Calculated properties

According to r2SCAN, VRb₂Se₅ (C2, no. 5) (remark: not the ground state) has a formation energy of -0.92 eV atom⁻¹.
According to r2SCAN, W2Co3Ni3 (R32) (remark: doubtful: the reference from which the result counts may be unsound) has a formation energy of 0.11 eV atom⁻¹.
According to PBEsol, InScLa₂O₆ (P2₁/c, no. 14) has a formation energy of -3.09 eV atom⁻¹.
According to BEEF-vdW, Pd₂PtTe₃Se₃ (P3m1, no. 156) (remark: doubtful: it includes the strain energy of another functional's geometry) has a formation energy of -0.27 eV atom⁻¹.
At the r2SCAN level, Hf3Zr3P2As2 (Cm) shows a formation energy of -1.01 eV atom⁻¹.
According to PET-OMat-S (machine-learned potential), CuCaBaN (Cmcm, no. 63) has a formation energy of -0.40 eV atom⁻¹.
According to BEEF-vdW, ordered Ru₂Si₀.₇₅Ge₀.₂₅ (Pm, no. 6) has a formation energy of -0.32 eV atom⁻¹.
According to PBEsol, Cu₂ScYO₄ (P-3m1, no. 164) has a formation energy of -2.38 eV atom⁻¹.